First-principles data

La₂Ru₂Zn₂C in C2/m, #12 / r2SCAN / interband ε2 (0.5 eV) 54 / interband ε2 (0.75 eV) 45 / interband ε2 (1 eV) 38 / interband ε2 (1.25 eV) 30 / interband ε2 (1.5 eV) 23 / interband ε2 (2 eV) 20
LuSb₂O₄I in P4/mmm, #123 / r2SCAN / quadrupole coupling size (Sb) 220 MHz / highest NQR line (Sb) 66.1 MHz / field gradient Vzz (O) 7.22 ×10²¹ V/m² / field gradient's asymmetry (O) 0.80 / quadrupole coupling size (O) 4.47 MHz / highest NQR line (O) 1.22 MHz
La₂Pd in Pnma, #62 / r2SCAN / permittivity at 633 nm (ε1) -7.9 / permittivity at 633 nm (ε2) 17
Li2SeO4·H2O in P21 / r2SCAN / bulk modulus 26 GPa
Rb3Mg2CdCl9 in P-3m1 / r²SCAN+rVV10 / mean electron mass 0.40 electron masses
Mg₆Pd₂Sn in Immm, #71 / r2SCAN / interband ε2 (0.5 eV) 115 / interband ε2 (0.75 eV) 72 / interband ε2 (1 eV) 51 / interband ε2 (1.25 eV) 39 / interband ε2 (1.5 eV) 29 / interband ε2 (2 eV) 17
RbTlCuCl4 in P21/m / r²SCAN+U+rVV10 (remark: Some of its fitted couplings may be false, so none of these values can be relied on) / Curie Weiss temperature -1.2 K
K₂RhH₂F₈ in P2₁/c, #14 / r2SCAN / energy of formation -2.2 eV per atom